Calculated properties

Formula & Symmetry & System & Method & Remark & Result & measured \\
\hline
B20 PtAl & - & - & r2SCAN-L & - & density of states within about 0.2 eV of the Fermi level 0.234 states/eV per atom & - \\
Ca$_6$AgAuIn$_4$ & I4/mmm, #139 & - & SOGGA & - & density of states within about 0.4 eV of the Fermi level 0.518 states/eV per atom & - \\
B3As2Sb & I-4m2 & at 5 GPa & DFT (PBEsol) & - & calculated band gap 0.69 eV & - \\
Mn$_3$HgTe$_4$ & P1, #1 & ε_[010] = -3%, uniaxial & DFT (PBEsol) & - & volume 30.0 Å³ per atom & - \\
In$_2$AlPSb$_2$ & Cm, #8 & P = 4 GPa & HSE06 hybrid DFT & - & calculated band gap 1.27 eV & - \\
Mg$_2$CdZn$_2$Te$_5$ & R3m, #160 & - & r2SCAN meta-GGA & without LO-TO splitting & highest zone-center phonon frequency 286 cm⁻¹ & - \\
Cd$_2$Hg$_2$ZnSe$_5$ & R3m, #160 & - & PET-OMat-S (machine-learned potential) & - & lowest optical phonon at the zone centre (negative if imaginary) 20.07 cm⁻¹ & - \\
Au$_2$CdSiS$_3$Te & Cm, #8 & - & TPSS & doubtful: it includes the strain energy of another functional's geometry & formation energy -0.18 eV per atom & - \\
Co5Pd & P-3m1 & at 10 GPa & PBEsol+SOC & - & net magnetic moment 1.42 μB per atom & - \\
YAgS$_2$ & Pmm2, #25 & - & optB88-vdW & - & density of states within about 0.2 eV of the Fermi level 0.118 states/eV per atom & - \\
TaPt & Pmma, #51 & - & r2SCAN+D3(BJ)-ATM+SOC & doubtful: the average over energy may be far from the value at the Fermi level itself, and can even change the other way & density of states within about 0.2 eV of the Fermi level 0.753 states/eV per atom & - \\
1T-SnSe$_2$ & P$\bar{3}$m1, #164 & - & DFT-LDA & doubtful: it relaxed to a cell whose proportions differ from the given one's by over 8% & formation energy -0.36 eV per atom & formation enthalpy = -125 kJ/mol (298 K) \\